Computed values

HSE06@PBE predicts that Hg<sub>6</sub>Si<sub>2</sub>O<sub>7</sub> (space group C2/m, #12) ((010)-plane biaxial strain: -1%) has a calculated band-gap energy of 2.20 eV.
HSE06 predicts that Sc<sub>3</sub>Zn<sub>2</sub>CdGa<sub>3</sub>O<sub>12</sub> (space group Cm, #8) (uniaxial [010] strain of -1%) has a calculated band-gap energy of 3.91 eV.
r2SCAN predicts that TaGeSi (space group I4mm, #107) ((001)-plane biaxial strain: +1.5%) has a calculated band-gap energy of 0.00 eV. When unstrained TaGeSi (phase not stated) is measured, the band gap is 0 eV (metallic, no gap).
r2SCAN+D3(BJ) predicts that ordered Ge<sub>1.5</sub>Si<sub>1.5</sub>N<sub>4</sub> (space group Cc, #9) (under 20 GPa) has a calculated band-gap energy of 4.85 eV.
HSEsol gives In<sub>2</sub>GaPAs<sub>2</sub> (space group P3m1, #156) (uniaxial strain ∥ [0001]: +3%, transverse dimensions constant) a calculated band-gap energy of 0.37 eV.
PBEsol gives CoNi4Si10 (space group Immm) (+2% biaxial strain in the (010) plane) a calculated band-gap energy of 0.00 eV.
LDA predicts that ordered Mg<sub>0.75</sub>Cd<sub>0.25</sub>S (space group P-43m, #215) ((111)-plane biaxial strain: -3%) has a calculated band-gap energy of 2.45 eV.
HSE06@PBE predicts that Ga8P5As3 (space group Pm) (+1.5% biaxial strain in the (100) plane) has a calculated band-gap energy of 1.51 eV.
PBE0 predicts that ordered Sc<sub>0.625</sub>Al<sub>0.375</sub>N (space group R-3m, #166) (under 8 GPa) has a calculated band-gap energy of 2.10 eV.
PBEsol gives PbCaTi<sub>2</sub>O<sub>6</sub> (space group P4/mmm, #123) a calculated band-gap energy of 1.92 eV.
LDA gives Ru<sub>3</sub>Si<sub>2</sub> (space group P-6m2, #187) (constrained to the Ru<sub>3</sub>Ge<sub>2</sub> lattice) a calculated band-gap energy of 0.00 eV.
PBEsol+D3(BJ) predicts that ordered In<sub>0.25</sub>Ga<sub>0.375</sub>Al<sub>0.375</sub>N (space group Pm, #6) ((001)-plane biaxial strain: -2%) has a calculated band-gap energy of 1.05 eV.
PBE predicts that PbZn<sub>3</sub>Se<sub>2</sub>Te<sub>2</sub> (space group Cm, #8) (+2.4% biaxial (010) strain at constant perpendicular cell length) has a calculated band-gap energy of 0.87 eV.
HSE06 predicts that GaAl<sub>2</sub>B<sub>2</sub>As<sub>5</sub> (space group Imm2, #44) (uniaxial [100] strain of -2%) has a calculated band-gap energy of 1.12 eV.
HSE06@PBE predicts that a 2D sheet of ordered GeS<sub>0.25</sub>Se<sub>0.25</sub>Te<sub>0.5</sub> (under an in-plane biaxial strain of +1%) has a calculated band-gap energy of 0.93 eV.
HSE06 predicts that Pb3Zr2Se7 (space group I4/mmm) (remark: doubtful: the step to a band edge, which was taken from another method's bands, may not hold here) has a calculated band-gap energy of 0.50 eV.